First-principles data

1. InTe₅ (#8): the RPA on formation and cohesion (on r²SCAN's orbitals) random-phase-approximation (RPA) formation energy -0.04 eV atom⁻¹, atomisation energy per atom within the random phase approximation (RPA) 2.30 eV atom⁻¹
2. Na5Ag3S4 (Pccm): r²SCAN formation energy per atom -0.86 eV atom⁻¹
3. BaNiAl₄ (#63), (150) slab, NM calculation: r²SCAN E_surf 0.68 J/m²
4. cubic In₂Ge₂O₇, (211) slab: DD-RSH-CAM, as a correction to r²SCAN+rVV10 (remark: a learned potential puts a cut that couldn't be used 0.15 J/m² lower) ionization energy (IE) calculated with the DD-RSH-CAM hybrid functional 9.24 eV, DD-RSH-CAM electron affinity 5.04 eV
5. Y5GaSe4 (I4/m): r²SCAN incompressibility 75 GPa
6. Ag₂BeSiS₄ (#82): HSE calculated minimum vertical gap between the valence and conduction bands 3.53 eV, calculated band gap including spin-orbit coupling 3.37 eV, crystal density 4.12 g/cm^3, E_compound − E_competing phases 0 meV per atom
7. CdBe2Te3 (Fdd2): G₀W₀@r²SCAN calculated E_g^QP (G₀W₀) 3.10 eV
8. zinc-blende ZnS (#216): HSE06+D3 calculated E_gap 3.46 eV [lab value: band gap = 3.6 eV (sphalerite, at Γ)]